Computed values

At the r²SCAN level, Ta2MoO8 (space group Cmm2) shows a strong-absorption onset (α = 10 μm⁻¹) of 2.892 eV, a k at 589 nm of 0.006 and an index of refraction n for 193 nm light of 1.882. At the PBEsol level, Zn₃GeO₄ (space group P1, #1) shows a strong-absorption onset (α = 10 μm⁻¹) of 2.563 eV, a reflectance at 589 nm of 19.08 %, an index of refraction n for 589 nm light of 2.549, a k at 589 nm of 0.057, an index of refraction n for 193 nm light of 1.744 and a k at 193 nm of 0.818. At the r²SCAN level, monoclinic Ba₂BiTaO₆ (-0.75% uniaxial strain along [001]) shows a strong-absorption onset (α = 10 μm⁻¹) of 3.615 eV, a reflectance at 589 nm of 16.66 %, an index of refraction n for 589 nm light of 2.379, a k at 589 nm of 0.000, an index of refraction n for 193 nm light of 1.896 and a k at 193 nm of 1.521. At the r²SCAN level, rhombohedral lanthanum aluminium oxide (space group R3̄c, #167) (+4.5% shear strain between [0001] and [11-20]) shows a strong-absorption onset (α = 10 μm⁻¹) of 5.376 eV, a reflectance at 589 nm of 12.79 %, an index of refraction n for 589 nm light of 2.113, a k at 589 nm of 0.000, an index of refraction n for 193 nm light of 2.459 and a k at 193 nm of 0.885. In the lab, unstrained LaAlO3 (R-3c) shows a refractive index of 2 (single crystal, at 611 nm). At the HSE06 level, Cs₃InF₆ (space group I4/mmm, #139) (on the lattice of Cs3TlF6) shows a strong-absorption onset (α = 10 μm⁻¹) of 8.100 eV, a reflectance at 589 nm of 3.372 %, an index of refraction n for 589 nm light of 1.450, a k at 589 nm of 0.000, an index of refraction n for 193 nm light of 1.564 and a k at 193 nm of 0.000. At the r²SCAN level, BaSn₂O₃ (space group C2/c, #15) (at 2 GPa) shows a strong-absorption onset (α = 10 μm⁻¹) of 2.267 eV, a reflectance at 589 nm of 23.24 %, an index of refraction n for 589 nm light of 2.775, a k at 589 nm of 0.457, an index of refraction n for 193 nm light of 1.729 and a k at 193 nm of 1.182. At the r²SCAN level, Ge₂SiN₄ (space group I4̄2d, #122) (+1% uniaxial strain along [001]) shows a strong-absorption onset (α = 10 μm⁻¹) of 4.862 eV, a reflectance at 589 nm of 15.11 %, an index of refraction n for 589 nm light of 2.272, a k at 589 nm of 0.000, an index of refraction n for 193 nm light of 2.730 and a k at 193 nm of 0.808. According to r2SCAN+rVV10, HfGeO4 (space group I41/a) has a strong-absorption onset (α = 10 μm⁻¹) of 5.321 eV, a reflectance at 589 nm of 12.54 %, an index of refraction n for 589 nm light of 2.097, a k at 589 nm of 0.000, an index of refraction n for 193 nm light of 2.658 and a k at 193 nm of 0.418. According to r²SCAN, BaAg₂SnSe₃Te (space group P1, #1) (-2% biaxial strain in the (001) plane) has a strong-absorption onset (α = 10 μm⁻¹) of 2.058 eV, a reflectance at 589 nm of 29.56 %, an index of refraction n for 589 nm light of 3.297, a k at 589 nm of 0.507, an index of refraction n for 193 nm light of 1.701 and a k at 193 nm of 1.973. According to r²SCAN, Mg2PN3 (space group Cmc21) (+0.75% uniaxial strain along [001]) has a strong-absorption onset (α = 10 μm⁻¹) of 5.672 eV, a reflectance at 589 nm of 11.52 %, an index of refraction n for 589 nm light of 2.027, a k at 589 nm of 0.000, an index of refraction n for 193 nm light of 2.712 and a k at 193 nm of 0.501. At the HSE06 level, Gd2TaNbO8 (space group P2) shows a strong-absorption onset (α = 10 μm⁻¹) of 5.928 eV, a reflectance at 589 nm of 13.64 %, an index of refraction n for 589 nm light of 2.171, a k at 589 nm of 0.000, an index of refraction n for 193 nm light of 2.969 and a k at 193 nm of 0.626. According to HSE06+D3, AgH₄WNSe₄ (space group I4̄, #82) has a strong-absorption onset (α = 10 μm⁻¹) of 2.304 eV, a reflectance at 589 nm of 26.93 %, an index of refraction n for 589 nm light of 3.157, a k at 589 nm of 0.018, an index of refraction n for 193 nm light of 1.951 and a k at 193 nm of 1.290.